First-principles data

| compound | space group | case | theory | remark | result |
|---|---|---|---|---|---|
| ZB gallium arsenide | - | Si substitutional on Ga adjacent to a N substitutional on As (Si_Ga–N_As), q = 0, S = 1/2, approximate Cs symmetry | r2SCAN on HSE06 geometries | this charge is never the stable one; probably depends on the cell's size | integrated spin density summed over all As sites 0.38 electrons; integrated spin density summed over all Ga sites 0.45 electrons; integrated spin density summed over all N sites 0.07 electrons; integrated spin density summed over all Si sites 0.10 electrons |
| adsorbate-free anatase TiO₂(101) | - | ordered monolayer of the carboxylic acid C13H23F3O2 (R-COOH → RCOO* + H*, R = 12,12,12-trifluorododecyl, H* on a surface anion), Γ = 3.45 molecules nm⁻², 2/cell | rev-vdW-DF2 | - | tail gauche bond count 0 per cell; average number of bonds anchoring the adsorbate to the surface 1.5 per molecule; mean bonding distance between oxygen in the molecule and titanium in the surface 2.05 Å |
| Al-site Ag at the [1-10] symmetric tilt Σ3 (111) grain boundary in CsCl-type NiAl | - | Γ = 1/0.57 atoms/nm² | r2SCAN meta-GGA | not checked against measurements; the fracture surfaces are metastable | change in ideal work of separation per segregant atom, Rice-Wang thermodynamic model, segregant at its most favourable site on either fracture surface (negative if embrittling) -0.62 eV; change in the Griffith work of interfacial separation due to the solute (most stable site on either fracture surface) -0.17 J/m2; surface segregation energy from a substitutional site in bulk NiAl, solute at its most stable site on either fracture surface (negative if bound) -1.01 eV |
| a shorted capacitor of wurtzite Al0.67Sc0.33N (0001) between Mo(110) electrodes | - | 8 cation planes thick, ordered alloy with zigzag chains of the rarer cation, at +1% biaxial strain, bcc Mo strained to fit the film, abrupt single-domain model | r2SCAN+rVV10 | not checked against measurements | minimum principal strain of the electrode matched to the film (tensile positive) -3.4 %; maximum in-plane principal strain applied to the electrode to match the film (positive for tension) 4.7 % |
| cubic diamond (carbon) | - | vanadium substitutional, overall spin moment 0 μB when the defect charge is +1, 1 μB when it is 0 | HSE06 hybrid DFT | - | ε(1+/0) − E_v 1.32 eV; E_c − ε(1+/0) 3.97 eV |
| OH- and H-covered (10-10) face of GaN (one OH on each topmost gallium, one H on each topmost nitrogen) | - | etch step *Ga + *OH + HF(g) + NH3(g) → *Ga-F + H2O(g) + NH3(g) (HF turning OH into H2O, with NH3 as the proton's relay), cell area 0.99 nm² | r2SCAN+rVV10 | - | Ga-F distance in the product between the atoms that were meant to bond 3.40 Å |
| HfAl₂O₅ in the amorphous state | - | reaction Al-O + H2 → Al-H + H-O of one molecule with one Al-O bond, one scissile bond of 1.8 Å selected for a low-lying transition state, with 4 O around the target Al and 3 Al around the leaving O, whose other bonds are at 120° and 131° to it | r2SCAN on r2SCAN+rVV10 geometries | barely checked against measurements; a learned potential made the glass; other bonds change too; probably about 0.2 eV too low, to judge by coupled cluster on molecules; the search is unsure in glasses with a metal; includes a lasting rearrangement of the glass | E_TS (vs. free gas + empty glass) 0.83 eV |
| Ru(0001), with a quarter layer of O in hcp hollows (2×2) | - | band of the antisymmetric C-H stretch of CH3 bonded to three Ru (one mode per cell) at the reacting site after the step AlMe3 → AlMe2* + Me*, 1.0 nm² cell | rev-vdW-DF2 | not checked against measurements; the product may have lower forms | infrared band strength per cell for out-of-plane polarisation 0.1 km/mol |
| the aqueous oxidation of the Ge-Ge bond of GeH2(GeH3)-GeH3 (a cluster model of germanium) by HO2⁻ | - | 6 further explicit waters, etchant at 1 mol/L, one-step oxidation | ωB97M-V/SMD//B3LYP-D4 | this method missed its lab check | ΔG of the reactant complex vs. separated reactants (25 °C) 20.4 kJ/mol; G_rel of the product complex (25 °C, reference: infinitely separated reactants) -319.8 kJ/mol |
| W(110) (clean surface) | - | ordered monolayer of the carboxylic acid C12H25NO2 (R-COOH → RCOO* + ½ H2, R = 11-aminoundecyl), Γ = 4.72 molecules nm⁻², 1/cell | rev-vdW-DF2 | this kind of calculation missed its lab check; such tilts were far too large; a carboxylate has bent over, and binds through its carbon too | tail tilt angle θ from the surface normal 35 degrees |
| AlAs | F-43m | interstitial Cu at the Al core of the perfect 60° dislocation, Burgers vector 1/2⟨110⟩, line along ⟨110⟩, glide plane (111), core structure: glide set, with a 5/7 ring and a single period, one defect per 16.1 Å of line | r2SCAN meta-GGA | - | shortest bond length of Cu at the dislocation core in the -1 charge state 2.40 Å; Löwdin atomic charge of Cu at the dislocation core (defect charge state -1) 0.71 e; distance of the lowest-energy site from the dislocation core centre, charge state -1 1.1 Å; percentage excess in Voronoi volume, in the pristine core, at its preferred site in charge state -1 8.1 % |
| C replacing Si at the coincidence heterointerface of the tetragonal polymorph of MoSi₂, (110) face, and the N-terminated (0001) face of WC-prototype TaN | - | solute on an Si site, 1.2 Å from the interface, 0.71 nm²/solute, 4:9 matched surface cells, rotated 0.1°, TaN strained by 2.8%/2.5% | r2SCAN meta-GGA | not checked against measurements; an idealized interface, with no sites tried inside the TaN; the solute relaxes over 1 Å off that site | ΔE_seg from a substitutional site in bulk MoSi₂ (negative = attractive) -1.32 eV |
| aqueous-phase Hf–O bond scission in the cluster model Hf(OH)₃–OZr(OH)₃ of doped or mixed HfO₂ by a HF + H₃O⁺ etchant | - | 3 additional explicit water molecules, 1 M preassociated etchant, incoming ligand binds to the metal first | r2SCAN-D4/SMD//B3LYP-D4 | this method missed its lab check; the metal has fewer neighbors than in many solids, so may react far more easily than its film; the metal may hold too few waters; ωB97M-V's barriers on metals are below measured ones; forms with a further bridge, which can be much lower, were left out | Gibbs free energy barrier at 25 °C (largest rise from the reactants or any preceding minimum) 53.9 kJ/mol; log₁₀(k_TST/s⁻¹) per bond (25 °C, [preassociated etchant] = 1 M) 3.4 |
| zircon-type ZrSiO₄ | - | silicon–oxygen divacancy (v_Si–v_O), charge -1, spin 1/2, about C1 symmetry, nucleus: Si with 4 O at 1.62 to 1.63 Å, 5.49 Å from the atom with the most spin | HSE06 hybrid DFT | this charge is never the stable one; the isotropic part lacks core polarization | ²⁹Si principal hyperfine coupling constant (smallest in magnitude) -0.35 MHz; intermediate-magnitude principal value of the ²⁹Si hyperfine tensor -0.39 MHz; silicon-29 hyperfine interaction along the principal axis of strongest coupling -0.91 MHz |
| tantalum hemicarbide | P-3m1 | In substitutional on Ta (In_Ta) | r2SCAN meta-GGA | - | q_Bader(In) 0.25 e; μ(In) 0 Bohr magnetons; relaxation volume 3.2 Å3; nearest In–C separation 2.46 Å; nearest In–Ta separation 2.86 Å |
| Si0.5Ge0.5(100)-(2×1), with one H on each dimer atom | - | C atom (in C6H18N3Sn; bonded to 3 H and N; one of 6 alike) of the adsorbed product of the step Si-H* + Sn(NMe2)4 → Si-Sn(NMe2)3* + HNMe2, coverage 0.82 per nm² | r2SCAN ΔSCF on r2SCAN+rVV10 geometries | not checked against measurements; one random arrangement of the alloy; the product may have lower forms | C 1s core-level shift (CLS) referenced to C with 3 H and one N as bonded neighbors in the isolated Sn(NMe2)4 molecule -1.13 eV; initial-state contribution to the C 1s core-level shift relative to C bonded to 3 H and N in gas-phase Sn(NMe2)4 0.03 eV; final-state contribution to the C 1s core-level shift vs. C bonded to 3 H and N in gas-phase Sn(NMe2)4 -1.16 eV |